DFT results

formula	space group	case	method	remark	result
cubic boron nitride	No. 216	struck N lattice atom, PKA bonded to 4 B, 184-atom supercell, T = 0 K, recoil about 3° off [110] and 33° from the direction to a bonded neighbor, impact parameter 0.1 Å with the N atom 2.5 Å ahead	r2SCAN molecular dynamics	-	peak displacement of the struck atom (11.9 eV recoil) 0.83 Å; peak displacement of the struck atom (17.2 eV recoil) 1.07 Å; peak displacement of the struck atom (20.6 eV recoil) 1.25 Å; peak displacement of the struck atom (24.8 eV recoil) 1.58 Å; peak displacement of the struck atom (27.1 eV recoil) 2.28 Å; peak displacement of the struck atom (29.7 eV recoil) 2.49 Å
WS2	-	recoiling S atom, 2H polytype, bonded to 3 W, 150-atom cell at 0 K, at r2SCAN+rVV10's lattice, kicked about 3° off [10-10], 65° from pointing at a bonded neighbour, on a line that passes 1.4 Å from the W atom 3.7 Å ahead	r2SCAN molecular dynamics	may be off, as a trajectory didn't conserve energy well	peak displacement of the struck atom (24.8 eV recoil) 6.14 Å
molybdenum disulfide	-	struck S lattice atom, 2H stacking, PKA with 3 bonded Mo, 150-atom cell, 0 K, lattice from r2SCAN+rVV10, launched along [-1 0.24 0.76 0.03] (38° from a bonded neighbour), path 0.9 Å from the S atom 3.0 Å in front	r2SCAN molecular dynamics	-	peak displacement of the struck atom (6.91 eV recoil) 1.18 Å; peak displacement of the struck atom (9.95 eV recoil) 2.12 Å; peak displacement of the struck atom (11.9 eV recoil) 2.76 Å; peak displacement of the struck atom (14.3 eV recoil) 3.20 Å; peak displacement of the struck atom (17.2 eV recoil) 3.60 Å; peak displacement of the struck atom (18.8 eV recoil) 5.63 Å
hafnium oxide	-	struck Hf lattice atom, monoclinic baddeleyite, a < b < c, β = 99°, 7-fold coordinated by O, 192-atom cell at 0 K, recoil about 3° off [001] and 31° from the nearest bond direction, path passing 1.1 Å from the O atom 1.8 Å ahead	r2SCAN molecular dynamics	-	peak displacement of the struck atom (11.9 eV recoil) 1.46 Å; peak displacement of the struck atom (14.3 eV recoil) 1.77 Å; peak displacement of the struck atom (17.2 eV recoil) 2.18 Å; peak displacement of the struck atom (20.6 eV recoil) 2.61 Å; peak displacement of the struck atom (24.8 eV recoil) 3.00 Å; peak displacement of the struck atom (29.7 eV recoil) 3.32 Å